First-principles data

crystal	space group	theory	average QTAIM charge of Au [e]	average QTAIM charge of Sb [e]	average QTAIM charge of Se [e]
monoclinic Au₂SbSe	Cm, #8	r²SCAN	-0.20	0.75	-0.36